Calculated properties

| Compound | Space group | System | Functional | Remark | Result | experiment |
|---|---|---|---|---|---|---|
| InGaO3 | P61 | -3% uniaxial strain along [0001], other dimensions held | DFT (PBEsol) | - | calculated electronic band gap 2.05 eV | unstrained InGaO3 (β-Ga2O3 type, C2/m): band gap 3.3 eV (approximate) |
| trigonal PbGeSi | P-3m1 | on the lattice of SnGeSi | r2SCAN meta-GGA | - | electronic DOS in a window of about ±0.2 eV centered on the Fermi energy 0.350 states/eV per atom | - |
| C13H9BrN2O2Te | P21/c | - | DFT-LDA | - | calculated electronic band gap 1.32 eV | - |
| tetragonal Mn₂NpGe₂ | I4/mmm | - | DFT (PBEsol) | not the ground state | electronic DOS in a window of about ±0.2 eV centered on the Fermi energy 1.914 states/eV per atom; spin polarisation of the electronic states near the Fermi level 75.97 %; maximum spin magnetic moment on a single atom 3.302 μB | - |
| monoclinic MgKPO₄ | P2₁/c | - | DFT-LDA | - | calculated minimum vertical band gap 4.572 eV | - |
| orthorhombic Li₄Au₃ | Immm | - | PET-OMat-S (machine-learned potential) | - | E_f -0.54 eV/atom | - |
| rhombohedral Ni₃Co₃Ru | R3m | - | r2SCAN meta-GGA | - | cell parameter a 2.527 angstrom; c-axis lattice parameter 42.82 angstrom; density ρ 9.550 g/cm³; avg. NN distance rNN 2.473 angstrom | - |
| AlB4N3As2 | R3m | - | PET-MAD-S 1.6 (machine-learned potential) | - | G_VRH 63.45 GPa; isotropic Young's modulus in the Voigt–Reuss–Hill (VRH) scheme 171.1 GPa; elastic tensor component C11 246.9 GPa; elastic tensor component C12 191.8 GPa; elastic tensor component C13 87.26 GPa; elastic tensor component C33 484.8 GPa | - |
| hexagonal Ga₃Pd₂ | P6₃/mmc | - | rMS-RPBEl | - | electronic DOS in a window of about ±0.2 eV centered on the Fermi energy 0.375 states/eV per atom | - |
| cubic UKO₃ | Pm-3m | - | DFT (PBEsol) | - | mean atomic volume 15.7 Å3/atom | - |
| rhombohedral NiAlO₃ | R3c | - | DFT (PBEsol) | doubtful: two programs disagree under PBEsol | spin polarisation of the electronic states near the Fermi level 75.05 % | - |
| Y2C3N6 | C2/m | -1.2% biaxial strain in the (001) plane | DD-r2SCANH | - | calculated minimum vertical band gap 4.443 eV | - |
| 4Hc-TaSe₂ | - | - | sX-LDA | - | electronic DOS in a window of about ±0.4 eV centered on the Fermi energy 0.606 states/eV per atom | - |
| monoclinic AuSrS₂ | C2/m | - | HSE06 hybrid DFT | - | mean distance between the S site and its first-shell neighbors 2.370 angstrom | - |
| hexagonal GaW₄GeC₂ | P-6m2 | - | MACE-MPA-0 (machine-learned potential) | - | E_f 0.06 eV/atom | - |
| CrCo5Cu2 | I4/mmm | - | HSE06 hybrid DFT | doubtful: the cell isn't fully relaxed | E_f 0.09 eV/atom | - |
| monoclinic Ni₂Fe₅ | C2/m | - | PBEsol+DMFT | - | highest long-lived on-site d-electron moment in the paramagnetic (PM) phase 2.057 μB; largest instantaneous d-shell magnetic moment 2.478 μB | - |
| BaIrGeO6 | P312 | +1% biaxial strain in the (0001) plane | DFT (PBEsol) | - | electronic DOS in a window of about ±0.2 eV centered on the Fermi energy 0.628 states/eV per atom; spin polarisation of the electronic states near the Fermi level 33.43 %; maximum spin magnetic moment on a single atom 0.921 μB | - |
| monoclinic NbTa₃O₁₀ | Cm | at 4 GPa | PET-OMat-S (machine-learned potential) | - | mean atomic volume 14.0 Å3/atom | - |
| C4H10Se | P1 | +1.5% biaxial strain in the (010) plane, other dimensions held | HSE06+D3 | - | electron effective mass 1.02 m₀ | - |
| monoclinic C₂H₈N₆NiS₂ | P2₁/c | at 2 GPa | DD-r2SCANH | - | calculated electronic band gap 4.70 eV | - |
| rhombohedral Ga₄B₃N₇ | R3m | - | DFT (PBEsol) | - | G_VRH 106.8 GPa; isotropic Young's modulus in the Voigt–Reuss–Hill (VRH) scheme 278.1 GPa; elastic tensor component C11 339.1 GPa; elastic tensor component C12 198.6 GPa; elastic tensor component C13 111.4 GPa | - |
| orthorhombic NiZn₇Pt | Fmm2 | on the lattice of PtZn7Ag | r2SCAN meta-GGA | - | avg. NN distance rNN 2.634 angstrom; Ni-site bond length averaged over the 12 nearest neighbours 2.685 angstrom | - |
| cubic InPt₂Zr | Pm-3m | - | r2SCAN meta-GGA | - | mean atomic volume 18.5 Å3/atom | - |